Calculated properties

PET-OMat-S (machine-learned potential) gives YTi2InC (space group No. 123) a Hill-averaged shear modulus GH of 78.85 GPa, a Hill Young's modulus EH of 191.7 GPa, a c11 of 247.1 GPa, a c12 of 76.88 GPa, a c13 of 35.45 GPa and a c33 of 227.2 GPa.
PET-OMAD-S (machine-learned potential) gives WRhCu4 (space group No. 216) a Hill-averaged shear modulus GH of 92.04 GPa, a Hill Young's modulus EH of 243.0 GPa, a c11 of 353.0 GPa, a c12 of 160.8 GPa, a c44 of 89.44 GPa and a Poisson's ratio (Voigt–Reuss–Hill average) of 0.320.
SevenNet-l3i5 (machine-learned potential) predicts that TiPtZn (space group No. 63) has a Hill-averaged shear modulus GH of 37.54 GPa, a Hill Young's modulus EH of 103.3 GPa, a Poisson's ratio (Voigt–Reuss–Hill average) of 0.376, an isotropic aggregate VP of 4.167 km/s, a polycrystalline shear wave velocity of 1.860 km/s and a Debye temperature ΘD from the average sound velocity of 249.4 K.
PET-MAD-S 1.6 (machine-learned potential) gives HgZn2SeTe2 (space group No. 156) a Hill-averaged shear modulus GH of 18.96 GPa, a Hill Young's modulus EH of 50.01 GPa, a c11 of 71.25 GPa, a c12 of 29.14 GPa, a c13 of 32.38 GPa and a c33 of 86.50 GPa.
PET-OMat-S (machine-learned potential) predicts that Sn3As2S6 (space group No. 147) has a Hill-averaged shear modulus GH of 14.68 GPa, a Hill Young's modulus EH of 38.47 GPa, a c11 of 50.91 GPa, a c12 of 27.25 GPa, a c13 of 24.09 GPa and a c33 of 51.44 GPa.
PET-MAD-S 1.6 (machine-learned potential) predicts that ordered BaSr0.5Ca0.5Sb (space group No. 115) has a Hill-averaged shear modulus GH of 17.87 GPa, a Hill Young's modulus EH of 44.52 GPa, a c11 of 47.92 GPa, a c12 of 17.45 GPa, a c13 of 17.36 GPa and a c33 of 64.50 GPa.
MEAM (force field) gives MnFe2 (space group No. 63) a Hill-averaged shear modulus GH of 42.02 GPa, a Hill Young's modulus EH of 115.3 GPa, a Poisson's ratio (Voigt–Reuss–Hill average) of 0.372, an isotropic aggregate VP of 5.162 km/s, a polycrystalline shear wave velocity of 2.334 km/s and a Debye temperature ΘD from the average sound velocity of 342.6 K.
PET-OMAD-S (machine-learned potential) predicts that ordered Sr0.5Ca1.5Zn (space group No. 123) has a Hill-averaged shear modulus GH of 16.51 GPa, a Hill Young's modulus EH of 40.20 GPa, a c11 of 49.77 GPa, a c12 of 9.95 GPa, a c13 of 14.22 GPa and a c33 of 37.98 GPa.
optB88-vdW predicts that TaNiGa (space group F-43m) has a Hill-averaged shear modulus GH of 88.03 GPa, a Hill Young's modulus EH of 224.9 GPa, a c11 of 274.4 GPa, a c12 of 115.4 GPa and a c44 of 94.20 GPa.
PET-OMat-S (machine-learned potential) gives Ru2AuAl3 (space group No. 123) a Hill-averaged shear modulus GH of 86.53 GPa, a Hill Young's modulus EH of 221.2 GPa, a c11 of 286.6 GPa, a c12 of 130.7 GPa, a c13 of 92.14 GPa and a c33 of 295.1 GPa.
PBEsol gives C3S (space group No. 215) a Hill-averaged shear modulus GH of 43.78 GPa, a Hill Young's modulus EH of 115.8 GPa, a c11 of 145.0 GPa, a c12 of 91.24 GPa and a c44 of 60.70 GPa. Experimentally, Ca3SiO5 (phase not stated) has a Young's modulus of 135 GPa.
HISS predicts that YRhIn2 (space group No. 63) has a Hill-averaged shear modulus GH of 26.70 GPa, a Hill Young's modulus EH of 73.50 GPa, a Poisson's ratio (Voigt–Reuss–Hill average) of 0.376, an isotropic aggregate VP of 4.063 km/s, a polycrystalline shear wave velocity of 1.809 km/s and a Debye temperature ΘD from the average sound velocity of 218.8 K.